Calculated properties

compound	system	theory	remark	result
amorphous MoO3 with 4.1 OH per nm² (a model of molybdenum's native oxide)	H2O adsorbed on a full inhibitor layer of pyridine (bound by pyridine → C5H4N* + H*; 2.0 per nm²), 1.46 nm² cell	transition-state theory on r2SCAN+rVV10	this method missed its lab check on layers' densities and losses; a structure isn't fully relaxed; its electronic state is in doubt; one patch of a glass that a learned potential made	Arrhenius desorption activation energy of the intact molecule at 250 °C 0.36 eV; log₁₀ of the Arrhenius prefactor for desorption of the intact molecule, in s⁻¹, at 250 °C 15.8; log10 of the first-order rate constant for molecular desorption in s⁻¹ at 150 °C 11.4; log10 of the first-order rate constant for molecular desorption in s⁻¹ at 250 °C 12.3; log10 of the first-order rate constant for molecular desorption in s⁻¹ at 350 °C 12.8
bare TiN(100)	reaction [C4H10Si]H* + MoCl5 → [C4H10Si]MoCl4* + HCl at a full inhibitor layer of butylsilane (bound by SiH3(nBu) → SiC4H11* + ½ H2; 5.6 per nm²), less one molecule per cell,, 1.78 nm² cell, gas at 10 Pa	transition-state theory on optB88-vdW//r2SCAN+rVV10	not checked against measurements; a lower path may exist; from a constrained structure, not a true saddle; other bonds change too; the adsorbed precursor is ionized, so this holds only at about one per cell; the true top may be higher; with estimated vibrations	log10 of the site-normalised net rate (s⁻¹) at 250 °C, parallel reactions not considered -23.5; log10 of the site-normalised net rate (s⁻¹) at 400 °C, parallel reactions not considered -18.8; log10 of the site-normalised net rate (s⁻¹) at 550 °C, parallel reactions not considered -15.8
aminated m-HfO2(001) (3.8 μ-NH2 and 3.8 μ-OH per nm²)	reaction [C6H6N]* + MoO2Cl2 → Cl* + [C6H6N]MoO2Cl at a full inhibitor layer of aniline (bound by aniline + NH2* → C6H6N* + NH3; 3.8 per nm²), A = 1.06 nm² per cell	r2SCAN+rVV10	not checked against measurements; the slab has a lower form	reaction energy with the products still adsorbed, referenced to the separated reactants -0.39 eV; reaction energy from the separated reactants to the separated products 0.68 eV
pristine W(110)	reaction MoCl5 → MoCl4* + Cl* at a full inhibitor layer of (3-aminopropyl)triethoxysilane (bound by APTES → SiC7H18NO2* + C2H5O*; 1.3 per nm²), less one molecule per cell,, A = 1.48 nm² per cell	optB88-vdW//r2SCAN+rVV10	not checked against measurements; other bonds change too	reaction energy with the products still adsorbed, referenced to the separated reactants -6.81 eV
Ru(0001) + (2×2)-O_hcp at θ = 1/4	HfCl4 adsorbed on a full inhibitor layer of butanethiol (bound by BuSH → C4H9S* + ½ H2; 5.7 per nm²), less one molecule per cell,, A = 1.76 nm² per cell	r2SCAN+rVV10	the reference layer relaxed to a lower form	d(Hf_mol···H_inh), shortest 2.84 angstrom; h(Hf) of the precursor above the uppermost heavy atom of the unperturbed layer 2.4 angstrom; Bader net charge of the adsorbate 0.00 e
pristine Cu(111)	reaction Ru(tmm)(CO)3 → Ru(tmm)(CO)2* + CO* (Ru(tmm)(CO)3 = tricarbonyl(trimethylenemethane)ruthenium) at a full inhibitor layer of acetylacetone (enol) (bound by Hacac → C5H7O2* + ½ H2; 2.7 per nm²), less one molecule per cell,, 1.48 nm² supercell, gas pressure 10 Pa	transition-state theory on optB88-vdW//r2SCAN+rVV10	not checked against measurements; an unconfirmed saddle; the inhibitors move aside, over an unknown barrier; with estimated vibrations	base-10 logarithm of the reverse rate coefficient in s⁻¹ at 250 °C 2.5; log10 of the site-normalized forward reaction rate in s⁻¹ at 250 °C, treating the reaction as irreversible -0.8
amorphous SiO2 with 4.1×10¹⁴ OH/cm²	HfCl4 adsorbed on a full inhibitor layer of (dimethylamino)dimethyl(octyl)silane (bound by SiMe2(nOct)(NMe2) + H* → SiC10H23* + C2H7N; 2.8 per nm²), less one molecule per cell,, A = 1.45 nm² per cell	r2SCAN+rVV10	not checked against measurements; one patch of a glass that a learned potential made; the reference layer relaxed to a lower form; the slab has a lower form	molecular ΔE_ads (negative for binding) -0.96 eV
AlN(0001), with NH2 on three in four of the top Al atoms and NH3 on the rest, carrying the product of Mo(PhEt)2 → Mo(PhEt)* + PhEt	H2 adsorbed, A = 1.00 nm² per cell	transition-state theory on rev-vdW-DF2//r2SCAN+rVV10	not checked against measurements; its electronic state is in doubt; the polar slab has an unscreened field; the precursor's own reaction is doubtful	log10 of the first-order rate constant for molecular desorption in s⁻¹ at 150 °C 12.2; log10 of the first-order rate constant for molecular desorption in s⁻¹ at 250 °C 12.2; log10 of the first-order rate constant for molecular desorption in s⁻¹ at 350 °C 12.1; log10 of the first-order rate constant for molecular desorption in s⁻¹ at 450 °C 12.1
clean NiSi(010) (Pnma setting, b the shortest axis)	bis(ethylcyclopentadienyl)ruthenium adsorbed on a full inhibitor layer of butanethiol (bound by BuSH → C4H9S* + H*; 4.4 per nm²), A = 1.13 nm² per cell	transition-state theory on r2SCAN+rVV10	not checked against measurements; the slab has a lower form; with estimated vibrations	Arrhenius desorption activation energy of the intact molecule at 250 °C 0.71 eV; log₁₀ of the Arrhenius prefactor for desorption of the intact molecule, in s⁻¹, at 250 °C 18.2; log10 of the first-order rate constant for molecular desorption in s⁻¹ at 150 °C 9.7; log10 of the first-order rate constant for molecular desorption in s⁻¹ at 250 °C 11.4; log10 of the first-order rate constant for molecular desorption in s⁻¹ at 350 °C 12.5
bare cubic TaN(100), distorted	reaction SiMe3(NMe2) → C5H14NSi* + H* (by C-H scission, on the surface's metal atoms; SiMe3(NMe2) = (dimethylamino)trimethylsilane), 1.54 nm² cell	RPBE//r2SCAN+rVV10	not checked against measurements; a structure isn't fully relaxed; its electronic state is in doubt; the ideal slab's distortion is peculiar to this cell	reaction energy with the products still adsorbed, referenced to the separated reactants -0.26 eV
Cu2O(100) with bridging OH at an areal density of 5.6/nm², standing in for copper's native oxide	reaction O-H* + HfCl4 → O-HfCl3* + HCl at a full inhibitor layer of 3-hexyne (bound by hexyne + H* → C6H11*; 2.8 per nm²), A = 1.43 nm² per cell	r2SCAN+rVV10	an unconfirmed saddle	q_Bader of the reacting O atom at the transition state -1.22 e; q_Bader of the reacting H atom at the transition state 0.46 e; q_Bader of the reacting Hf atom at the transition state 2.55 e; q_Bader of the reacting Cl atom at the transition state -0.50 e
(2×1)-O/Mo(110) with 1/2 ML of O at 3-fold sites	reaction HfCl4 → HfCl3* + Cl* at a full inhibitor layer of (dimethylamino)trimethylsilane (bound by SiMe3(NMe2) → SiC3H9* + C2H6N*; 1.1 per nm²), A = 1.82 nm² per cell	rev-vdW-DF2//r2SCAN+rVV10	not checked against measurements	reaction energy with the products still adsorbed, referenced to the separated reactants -1.16 eV